According to HSE, MnFePtGa in F-43m has a magnetic moment of 1.76 μB per atom. At the PET-OMAD-S (machine-learned potential) level, Ba6S5Te in C2/m (remark: without LO-TO splitting) shows a highest zone-center phonon of 212 cm⁻¹.